Crystal; Space group; Functional; Result
orthorhombic scandium cobalt arsenide Sc2CoAs; Amm2, #38; r²SCAN+rVV10; atomic volume 17.2 Å³ per atom
monoclinic strontium indium iodide SrIn2I4; C2/m, #12; r²SCAN+SOC; ΔH_f -1.25 eV atom⁻¹